Calculated properties

We ran GGA-PBEsol on LiBPbO4 [I-4] and found that its formation energy per atom is -1.75 eV atom⁻¹.